Simulation summary

CeNi2Al intermetallic (space group #194); a learned potential, which relaxed it where DFT didn't; volume from machine-learning force field relaxation without DFT refinement 17.55 Å^3/atom; formation energy from geometry optimization with a machine learning interatomic potential alone -0.531 eV atom⁻¹; energy above hull (E_hull) from relaxation with only a machine learning interatomic potential -5 meV atom⁻¹